We ran HSE06 hybrid DFT on the (010) surface of Sc6NiZn5 [Cmmm] (20.8 Å film) and found that its WF is 3.87 eV.